Simulation summary

The (100) surface of CuNiO2 in C2/m (9.7 Å film) was studied in PBEsol, where its density of states within about 0.2 eV of the Fermi level equals 0.342 states/eV per atom, its spin polarisation near the Fermi level equals 55.94 % and its largest spin moment on one atom equals 1.150 μB. Within PBEsol, Au5Zn2 in C2/c, no. 15 is found to have a density of states within about 0.4 eV of the Fermi level of 0.257 states/eV per atom, a shear modulus (Hill average) of 20.78 GPa, a Young's modulus (Hill average) of 59.64 GPa, a Poisson's ratio (Hill average) of 0.435, a longitudinal speed of sound in a polycrystal of 3.316 km/s and a transverse speed of sound in a polycrystal of 1.126 km/s. Sn substituting for In in In2GeSiO7 in Cm (1 in 6) was studied in r2SCAN, where its substitution energy equals 1.8 eV. Within r2SCAN, the (100) surface plane of V5Cr in Cmmm, no. 65 (6.2 Å film) is found to have a density of states within about 0.2 eV of the Fermi level of 1.578 states/eV per atom. The (110) surface plane of Co2Pd3Ni4 in C2/m, no. 12 (10.2 Å film) was studied in r²SCAN+rVV10, where its calculated band gap equals 0.0 eV. Within sX-LDA, the (10-11) surface plane of HgAs2 in P-3m1, no. 164 (13.9 Å film) is found to have a calculated band gap of 0.0 eV. Within r²SCAN+D3(BJ)-ATM, magnesium replacing titanium (Mg_Ti) (site 2 of 2) in Ti4InC2P in P-6m2, no. 187 (1 in 16) is found to have a substitution energy of 2.2 eV. Within PET-MAD-S 1.6 (machine-learned potential), the (10-10) surface of Cd5ZnSe6 in P31m (19.1 Å film) is found to have a surface energy of 0.3 J/m2. Bismuth replacing magnesium (Bi_Mg) in Mg2Cd3Se2Te3 in I-4m2, no. 119 (1 in 6) was studied in r2SCAN, where its calculated widest gap near the Fermi level equals 0.891 eV and its calculated gap between filled and empty levels equals 0.128 eV. The (10-10) surface plane of Mg3La3PdAu2 in P-62m, no. 189 (20.1 Å film) was studied in HSE06, where its calculated band gap equals 0.0 eV. Zinc replacing silicon (Zn_Si) in naquite (FeSi) (1 in 16) was studied in LDA (remark: doubtful: it includes the strain energy of another functional's geometry), where its substitution energy equals 2.8 eV. Within HSE06, Ag substituting for Na in K2Na2SeTe in P4mm (1 in 8) is found to have a substitution energy of 1.2 eV.